DFT results

Formula  Symmetry  System  Theory  ¹⁴N A-tensor eigenvalue of smallest magnitude [MHz]  Principal component of A(¹⁴N) with the second-largest magnitude [MHz]  Largest-magnitude principal value of the ¹⁴N hyperfine tensor [MHz]  Part of the ¹⁴N hyperfine constant a_iso due to core-electron spin polarization [MHz]
α-GaN  -  Mo in an interstitial position (Mo_i), charge +1, spin 1/2, about C3v symmetry, nucleus: N with 4 Ga at 1.93 to 2.07 Å and 1 Mo at 2.36 Å, 2.36 Å from the atom with the most spin, mean of 3 alike  HSE06  -1.97  -3.63  -3.63  0.23
wurtzite AlN  P63mc  Ge on Al's site next to a vacancy of N, charge -3, spin 1/2, about Cs symmetry, nucleus: N with 4 Al at 1.80 to 2.14 Å, 3.0 Å from the atom with the most spin  HSE06  3.84  3.85  7.09  -0.92